Simulation summary

Compound	Space group	Case	Functional	Adsorption energy E$_{ads}$ of CO calculated with the HSE06 hybrid functional [eV]
BaSrTi$_{2}$O$_{6}$	P4/mmm	(101) slab	the study of adsorption in HSE06 (starting from r2SCAN's structures)	-0.28
SrIn2O4	Pnma	(001) surface	the study of adsorption in HSE06 (starting from r2SCAN's structures)	-0.34